## gaseous Ni(PF3)⁻, doublet, anion of: (trifluorophosphine)nickel
ωB97X-D3(BJ) results
Ni-P distance: 1.938 Å